Calculated properties

Formula & Space group & Method & Result & expt. \\
\hline
C₂₄H₂₄N₁₀O₂Pd & P1̄ & r²SCAN+rVV10 shifted to the HSE06 gap & refractive index at 589 nm (at 48° from b) 1.59; refractive index at 589 nm (at 54° from c) 2.05; refractive index at 589 nm (at 33° from a) 2.08 & - \\
Sr₆CuRu₂O₁₂ & C2/m & r²SCAN shifted to the HSE06 gap & refractive index at 589 nm (perpendicular to the ab plane) 2.27; refractive index at 589 nm (along b) 2.49; refractive index at 589 nm (along a) 2.50 & - \\
Tl₂Sc₂SnS₆ & C2/m & r²SCAN+rVV10 shifted to the HSE06 gap & refractive index at 589 nm (at 25° from c) 2.95; refractive index at 589 nm (at 41° from a) 3.00; refractive index at 589 nm (along b) 3.02 & - \\
BaAu₂O₄ & I4₁/a & r²SCAN shifted to the HSE06 gap & refractive index at 589 nm (across c) 2.34; refractive index at 589 nm (along c) 2.60 & - \\
In3PTe3 & Pmn21 & r²SCAN+rVV10 shifted to the HSE06 gap & refractive index at 589 nm (along a) 3.52; refractive index at 589 nm (along b) 3.58; refractive index at 589 nm (along c) 3.85 & - \\
YAB (YAB) & R32 & r²SCAN shifted to the HSE06 gap & refractive index at 589 nm (across c) 1.75; refractive index at 589 nm (along c) 1.69 & refractive index = 1.7553 (at 1064 nm, in the basal plane), refractive index = 1.6869 (at 1064 nm, along c) \\
Cs2MoO2S2 & P21/c & r²SCAN+rVV10 shifted to the HSE06 gap & refractive index at 589 nm (at 24° from a) 1.98; refractive index at 589 nm (along b) 2.03; refractive index at 589 nm (at 50° from c) 2.28 & - \\
Sr3Cu3(PO4)4 & P21/c & r²SCAN shifted to the HSE06 gap & refractive index at 589 nm (at 13° from a) 1.65; refractive index at 589 nm (along b) 1.71; refractive index at 589 nm (at 17° from c) 1.74 & - \\
KCuGaF₆ & P2₁/c & r²SCAN shifted to the HSE06 gap & refractive index at 589 nm (at 4° from a) 1.42; refractive index at 589 nm (along b) 1.43; refractive index at 589 nm (nearly perpendicular to the ab plane) 1.46 & - \\
TlSrTiCl₆ & Cc & r²SCAN+U+rVV10 shifted to the HSE06 gap & refractive index at 589 nm (nearly perpendicular to the ab plane) 1.93; refractive index at 589 nm (along b) 1.97; refractive index at 589 nm (at 3° from a) 1.98 & - \\
Ag₃IrF₇ & Cm & r²SCAN shifted to the HSE06 gap & refractive index at 589 nm (along c) 1.96; refractive index at 589 nm (along b) 2.24; refractive index at 589 nm (perpendicular to the bc plane) 2.45 & - \\
AcB₂O₄Br & P1̄ & r²SCAN shifted to the HSE06 gap & refractive index at 589 nm (at 21° from c) 1.81; refractive index at 589 nm (at 39° from a) 1.84; refractive index at 589 nm (at 36° from b) 1.84 & - \\
C₃₀H₂₆F₈N₄O₂ & P1̄ & r²SCAN+rVV10 shifted to the HSE06 gap & refractive index at 589 nm (at 26° from a) 1.58; refractive index at 589 nm (at 40° from b) 1.82; refractive index at 589 nm (at 50° from b) 2.06 & - \\
CeHO & R3̄m & r²SCAN shifted to the HSE06 gap & refractive index at 589 nm (across c) 2.43; refractive index at 589 nm (along c) 2.53 & - \\
LaCe2GeN5 & I4/mcm & r²SCAN shifted to the HSE06 gap & refractive index at 589 nm (across c) 3.94; refractive index at 589 nm (along c) 3.54 & - \\
C12H11N3O & P21 & r²SCAN+rVV10 shifted to the HSE06 gap & refractive index at 589 nm (at 47° from c) 1.63; refractive index at 589 nm (along b) 2.09; refractive index at 589 nm (at 21° from a) 2.68 & - \\
BaBO₂(OH) & P2₁/c & r²SCAN shifted to the HSE06 gap & refractive index at 589 nm (at 27° from c) 1.61; refractive index at 589 nm (along b) 1.66; refractive index at 589 nm (at 53° from a) 1.67 & - \\
C₃H₂K₂O₅ & P2₁/c & r²SCAN+rVV10 shifted to the HSE06 gap & refractive index at 589 nm (along a) 1.53; refractive index at 589 nm (along b) 1.56; refractive index at 589 nm (perpendicular to the ab plane) 1.59 & - \\
SmCoB₅O₁₀ & P2₁/c & r²SCAN+U shifted to the HSE06 gap & refractive index at 589 nm (at 13° from a) 1.75; refractive index at 589 nm (along b) 1.78; refractive index at 589 nm (at 54° from c) 1.79 & - \\
Nb3Cl7 & Cmce & r²SCAN shifted to the HSE06 gap & refractive index at 589 nm (along a) 2.08; refractive index at 589 nm (along b) 2.00; refractive index at 589 nm (along c) 2.18 & - \\
BaSr2Fe2O6 & I4/mmm & r²SCAN+U shifted to the HSE06 gap & refractive index at 589 nm (across c) 2.13; refractive index at 589 nm (along c) 2.08 & - \\
BiSnSbO₆ & P312 & r²SCAN shifted to the HSE06 gap & refractive index at 589 nm (across c) 2.17; refractive index at 589 nm (along c) 2.15 & - \\
Rb₃Ho(AsO₄)₂ & P3̄m1 & r²SCAN shifted to the HSE06 gap & refractive index at 589 nm (across c) 1.68; refractive index at 589 nm (along c) 1.69 & - \\
ZnSnF₆ (zinc hexafluorostannate) & P3̄1c & r²SCAN shifted to the HSE06 gap & refractive index at 589 nm (across c) 1.48; refractive index at 589 nm (along c) 1.49 & - \\